Simulation summary

KSrNb2O6F (space group Immm), neutral Nb vacancy, 44-atom cell
functional: HSE06
calculated largest gap near E$_{F}$: 2.397 eV
calculated energy gap between occupied and unoccupied states: 2.397 eV
net μ$_{spin}$ per cell: 1 μB
maximum local spin moment: 0.302 μB

PtRh$_{4}$Mg$_{5}$ (space group P4/mmm), (110) surface plane, 4.4 Å thick film
functional: r²SCAN
γ$_{surf}$: 1.6 J/m^2

hafnium trisulphide (HfS$_{3}$) (space group P2$_{1}$/m), substitutional vanadium on the Hf site, 1-in-8 replacement
functional: r²SCAN+D3(BJ)-ATM
substitutional energy: 2.6 eV

CaCu2GeSe4 (space group I-42m), (100) surface, 15.2 Å film
functional: HSE06
ionisation energy: 5.6 eV

PtMoHf$_{2}$ (space group Fm$\bar{3}$m)
functional: revTPSS
mean density of states in a window of roughly ±0.4 eV centred on E$_{F}$: 0.413 states/eV per atom

ordered Mg$_{0.5}$Zn$_{0.375}$Cd$_{0.125}$Te (space group C2)
functional: r²SCAN
E$_{form}$: -0.8 eV atom⁻¹

La4PoTe3 (space group Pm-3m), Bi substituting for Po, 1 in 4
functional: vdW-DF2
remark: doubtful
substitutional energy: 0.2 eV

potassium manganese trichloride (KMnCl$_{3}$) (space group P2$_{1}$/m), neutral point defect Mn$_{i}$, 30 atoms per supercell, pure elements as reference
functional: r²SCAN
remark: not the ground state
energy of formation: 2.6 eV

GaCaBa (space group P4/nmm), neutral point defect Ca$_{Ba}$, 24 atoms per supercell, pure elements as reference
functional: MACE-MPA-0 (machine-learned potential)
energy of formation: 0.2 eV

NiAs-type cobalt monoantimonide (space group P6$_{3}$/mmc), (11$\bar{2}$0) surface plane, 7.6 Å thick film
functional: HSE06
calculated band gap E$_{g}$: 0.0 eV

Al$_{8}$Cu$_{3}$Ag$_{2}$ (space group Cmmm), neutral point defect V$_{Al}$ (10-fold site), periodic cell with 26 atoms
functional: HSE06
mean density of states in a window of roughly ±0.4 eV centred on E$_{F}$: 0.226 states/eV per atom

Ni$_{2}$Ti$_{6}$N (space group C2/m), (100) surface plane, 20.1 Å thick film
functional: HSE06
remark: doubtful: it includes the strain energy of another functional's geometry
γ$_{surf}$: 2.5 J/m^2

NiCu2Zn3 (space group P4/mmm), (110) surface, 5.6 Å film
functional: r²SCAN
calculated band gap E$_{g}$: 0.0 eV

Ni$_{3}$PtSr$_{2}$Sb$_{4}$ (space group P$\bar{4}$m2), neutral point defect V$_{Ni}$ (4-fold site), periodic cell with 30 atoms
functional: MVS
mean density of states in a window of roughly ±0.4 eV centred on E$_{F}$: 0.516 states/eV per atom

Zr2WSi2 (space group P4/mbm), neutral W vacancy, 30-atom cell
functional: r²SCAN
mean density of states in a window of roughly ±0.4 eV centred on E$_{F}$: 0.378 states/eV per atom

ZrMg, (001) film, approx. thickness: 10 Å, orientation: {100} (parent cubic basis), substitution: Zn for outermost Mg
functional: LDA
calculated band gap E$_{g}$: 0.0 eV

TaLaSrBaO$_{6}$ (space group Cm)
functional: MS0
remark: doubtful
hole conductivity effective mass (directional harmonic mean): 3.435 m₀

Hf$_{4}$GePN$_{2}$ (space group P$\bar{6}$m2), (11$\bar{2}$0) surface plane, 4.9 Å thick film
functional: HSE06
mean density of states in a window of roughly ±0.2 eV centred on E$_{F}$: 0.258 states/eV per atom

GaCuNiLa (space group R3m), (11$\bar{2}$0) surface plane, 8.4 Å thick film
functional: PBEsol
calculated band gap E$_{g}$: 0.0 eV

GaY$_{2}$La$_{3}$Se$_{4}$ (space group Cm)
functional: r²SCAN
remark: doubtful: it includes the strain energy of another functional's geometry
E$_{form}$: -1.9 eV atom⁻¹

NaSr3PbB3N6 (space group R-3m)
functional: WC
remark: doubtful: it includes the strain energy of another functional's geometry
mixing energy relative to NaSr$_{4}$B$_{3}$N$_{6}$ and NaPb$_{4}$B$_{3}$N$_{6}$ in the Im$\bar{3}$m structure: -9.755 meV/atom

Na$_{2}$GeSe$_{3}$ (space group P2$_{1}$/c), point defect Br$_{Se}$ (site 2 of 3), 1-in-24 replacement
functional: r²SCAN+rVV10
net μ$_{spin}$ per cell: 1 μB
maximum local spin moment: 0.223 μB

In$_{3}$MgLa$_{3}$Sr (space group R3m)
functional: r²SCAN+SOC
remark: doubtful: it includes the strain energy of another functional's geometry
mixing energy relative to La$_{4}$MgIn$_{3}$ and Sr$_{4}$MgIn$_{3}$ in the R$\bar{3}$m structure: -3.092 meV/atom

SnInAg$_{14}$ (space group P4/mmm)
functional: r²SCAN-L
mean density of states in a window of roughly ±0.4 eV centred on E$_{F}$: 0.288 states/eV per atom

PtHfSi (space group Pnma), point defect Bi$_{Si}$, 1-in-8 replacement
functional: r²SCAN
cell parameter a: 6.636 Å
lattice parameter b: 3.949 Å
length of lattice vector c: 7.619 Å
⟨d⟩ from the doped site to its 9 NNs: 2.838 Å
relative variation of the volume per atom: 3.978 %

Y$_{4}$BS$_{3}$ (space group Cmmm)
functional: r²SCAN+SOC
volume: 21 Å³/atom

BiScO$_{3}$ (space group P2$_{1}$/c), (001) surface plane, 11.3 Å thick film
functional: r²SCAN+rVV10
ionisation energy: 5.7 eV

ordered SnS$_{1.5}$Se$_{0.5}$ (space group P$\bar{1}$), sheet, N = 2 layers
functional: r²SCAN+D3(BJ)
ionisation energy: 6.8 eV

GaAgAuSc, (110) film, ≈9 Å thick, Ag → Zn substitution at the outermost Ag sites
functional: r²SCAN
workfunction: 4.0 eV

Y$_{2}$SSeH$_{2}$ (space group P$\bar{3}$m1), (11$\bar{2}$0) surface plane, 3.8 Å thick film
functional: SG4
ionisation energy: 5.5 eV

Zr2PdAl3 (space group P63/mmc), Li substituting for Pd, 1 in 6
functional: PBEsol
substitutional energy: 1.9 eV

LiSr3Ru2O9 (space group P-3), neutral Ru vacancy, 45-atom cell
functional: r²SCAN
mean density of states in a window of roughly ±0.4 eV centred on E$_{F}$: 0.522 states/eV per atom